1. K6Si2O7 (space group P21/c): PBEsol (remark: doubtful) hole mass (harmonic mean over directions) 7.288 m_e
2. HfSnO₄ (space group P4̄2₁m, no. 113): PBEsol calculated smallest direct gap 2.552 eV